First-principles data

At the DFT-r2SCAN level, InAlN2 (Pmc21) (+2.4% biaxial strain in the (001) plane) shows an energy relative to the unstrained cell of 15.11 meV/atom and a mean in-plane stress, positive in tension of 7.771 GPa.
At the DFT (LDA) level, Ba₃Ga₃Si₂NbO₁₄ (#150) shows a hole mass (harmonic mean over directions) of 3.056 m_e.